Simulation summary

monoclinic Ag1 Fr1 P1 S3 (space group C2/m, no. 12) by r²SCAN+rVV10 => effective mass of electrons 0.51 mₑ
monoclinic RbC6HO4Cl2·2H2O (space group P21/c, no. 14) by r²SCAN+rVV10 => effective mass of electrons 3.20 mₑ
La2CuTi3O10 (space group I-4m2) by r²SCAN => effective mass of electrons 5.80 mₑ
tetragonal Ag2 Fe1 I4 (space group I-42m, no. 121) by r²SCAN+U+rVV10 => effective mass of electrons 12.00 mₑ
monoclinic Cl6 Cs5 Tl1 (space group C2/m, no. 12) by r²SCAN+rVV10 => effective mass of electrons 2.10 mₑ
triclinic Al2 Hg1 Se1 Te3 (space group P1, no. 1) by r²SCAN+rVV10 => effective mass of electrons 0.22 mₑ
Rb2LiNp3O12 (space group R-3m) by r²SCAN => effective mass of electrons 40.00 mₑ
rhombohedral Na1 O3 Ru1 (space group R-3, no. 148) by r²SCAN => effective mass of electrons 11.00 mₑ